## monoclinic LiLaIn2Cl6 (lithium lanthanum indium chloride) (#12)
r²SCAN+rVV10 results
La 5d PDOS per atom integrated over occupied states: 1.6
La 4f PDOS per atom integrated over occupied states: 0.2
mean energy of the filled lanthanum 4f states measured from the valence band edge: -1.93 eV
In 5s PDOS per atom integrated over occupied states: 1.9
mean energy of the filled indium 5s states measured from the valence band edge: -1.76 eV
In 5p PDOS per atom integrated over occupied states: 0.7

## tetragonal BaCuSeF (#129)
HSE06 results
computed minimum direct band gap: 2.55 eV
computed band gap with SOC: 2.50 eV
measured: band gap 3.0 eV (P4/nmm, 298 K, bulk, undoped), band gap 3.0 eV (298 K, bulk sample, undoped)

## monoclinic AgRhS2 (silver rhodium sulfide) (#11)
r²SCAN results
elastic modulus c46: -0.7 GPa

## AgGeSbO5 (C2/c)
r²SCAN results
modulus of rigidity (G): 43.1 GPa
elastic modulus: 115 GPa
Poisson's ratio (μ): 0.34
mass density: 6.24 g cm⁻³
bulk modulus B: 110 GPa
AU: 3.7

## MnNi2Pt9 (P4/mmm)
r²SCAN results
ΔEf: -0.23 eV atom⁻¹

## Rb2Ni2PtSe4 (Fmmm)
r²SCAN+rVV10 results
main component Vzz of the EFG tensor at Rb: 2.55 ×10²¹ V/m²
η of the EFG at Rb: 0.71
size of the Rb NMR quadrupolar coupling CQ: 8.24 MHz
highest ν_NQR(Rb): 4.45 MHz
main component Vzz of the EFG tensor at Ni: -13.0 ×10²¹ V/m²
η of the EFG at Ni: 0.33

## rhombohedral Sc2GeTe (#166)
r²SCAN results
V/N: 23.4 A^3/atom

## triclinic KPuSn2Cl8 (potassium plutonium tin chloride) (#2)
r²SCAN+U results
dNN(Sn–Cl): 2.52 angstrom
dNN(Pu–Cl): 2.74 angstrom
dNN(K–Cl): 3.09 angstrom

## monoclinic Ag3(AsF6)Cl2 (#12)
r²SCAN results
dNN(As–F): 1.74 angstrom
dNN(Ag–Cl): 2.47 angstrom

## monoclinic BaCaCuO3 (barium calcium copper oxide) (#12)
r²SCAN+U results
average Bader charge of Ba: 1.48 e
average Bader charge of Ca: 1.57 e
average Bader charge of Cu: 0.95 e
average Bader charge of O: -1.34 e

## tetragonal CsLu(BH4)4 (#88)
r²SCAN shifted to the HSE06 gap results
photon energy hν at the 1 per micron onset of direct absorption: 7.67 eV
computed E_onset − Eg: 0.03 eV
photon energy hν at the 10 per micron onset of direct absorption: 7.77 eV
589 nm absorption coefficient due to k-conserving transitions: 0.00 per μm
ideal solar cell efficiency η (thickness L = 0.5 μm, direct absorption): 0.0 %

## rhombohedral Sc8C4O (#166)
r²SCAN results
modulus of rigidity (G): 74.3 GPa
elastic modulus: 182 GPa
Poisson's ratio (μ): 0.23
mass density: 3.45 g cm⁻³
bulk modulus B: 110 GPa
AU: 0.59